DFT results

Crystal; Symmetry; System; Theory; Remark; Quadrupole coupling eQVzz/h of ¹⁴N [MHz]
beta-Si3N4; P63/m; P on N's site, charge -1, spin 1/2, on the N site with 3 Si at a mean 1.74 Å, about C1 symmetry, nucleus: N with 3 Si at 1.70 to 1.75 Å, 1.75 Å from the atom with the most spin; DD-PBE0 on HSE06 geometries; "this charge is never the stable one; the sign means little, as η is near 1"; -1.42